{"formula": "NaZnNb3O9", "sg": "Cc", "xc": "r²SCAN", "mass per unit volume [g/cm³]": 5.05, "signed distance to the hull of all other phases (positive above) [meV atom⁻¹]": 38, "cohesive energy (E_coh) [eV atom⁻¹]": 6.03}
{"formula": "AlSi6P", "sg": "R3m", "xc": "r²SCAN", "atomic volume [Å^3/atom]": 20.4}
{"formula": "In3Pb", "sg": "R-3m", "xc": "r²SCAN", "net magnetic moment μ [μB/atom]": 0.00}
{"formula": "ThCN", "sg": "C2/m", "xc": "r2SCAN+rVV10", "theoretical smallest direct band-gap energy Eg,dir [eV]": 1.95}
{"formula": "OsAsP", "sg": "Pmn21", "xc": "r2SCAN+rVV10", "minimum optical phonon frequency at q = 0 [cm-1]": 146, "highest Γ-point phonon frequency including LO–TO splitting [cm-1]": 493, "mean polar phonon frequency [cm-1]": 216}
{"formula": "KCa4(BO3)3", "sg": "Ama2", "xc": "r²SCAN", "electronic dielectric constant": 2.99, "wavenumber of the softest optical phonon [cm-1]": 57, "highest Γ-point phonon frequency including LO–TO splitting [cm-1]": 1376, "1/ε∞ − 1/ε_0": 0.266}
{"formula": "AcCoPb2", "sg": "Cmcm", "xc": "PBEsol", "atomic volume [Å^3/atom]": 25.7}
{"formula": "Hg2SO4", "sg": "Pmma", "xc": "an optimally tuned hybrid (PBE-based)", "tuned fraction of short-range exact exchange [%]": 49.1, "spread of the WF selected for tuning [Å²]": 2.54}
{"formula": "LiTeF5", "sg": "C2", "xc": "LDA", "net magnetic moment μ [μB/atom]": 0.00}
{"formula": "AlSb", "xc": "r²SCAN", "electronic dielectric constant": 10.21, "minimum optical phonon frequency at q = 0 [cm-1]": 314, "highest Γ-point phonon frequency including LO–TO splitting [cm-1]": 334, "1/ε∞ − 1/ε_0": 0.0112, "measured": "electronic permittivity 10.24 (zincblende, from refractive index)"}
{"formula": "CuBO2", "sg": "R-3m", "xc": "r²SCAN", "formation energy from the elements [eV atom⁻¹]": -1.12}
{"formula": "KNO", "sg": "C2/c", "xc": "r²SCAN", "electronic dielectric constant": 2.51, "minimum optical phonon frequency at q = 0 [cm-1]": 50, "highest Γ-point phonon frequency including LO–TO splitting [cm-1]": 1359}
{"formula": "RbLiNiF6", "sg": "F-43m", "xc": "r2SCAN+U", "formation energy from the elements [eV atom⁻¹]": -2.30}
{"formula": "InSnTe2", "sg": "R-3m", "xc": "r2SCAN+rVV10", "formation energy from the elements [eV atom⁻¹]": -0.32}
{"formula": "Sr2Rh4IrB4", "sg": "Fmmm", "xc": "isotropic Eliashberg theory in r2SCAN", "superconducting critical temperature Tc from the isotropic Eliashberg equations [K]": 3.8}
{"formula": "pyrochlore Sm2Zr2O7", "xc": "r²SCAN", "formation energy from the elements [eV atom⁻¹]": -3.77, "measured": "formation enthalpy -973 kcal/mol (298 K)"}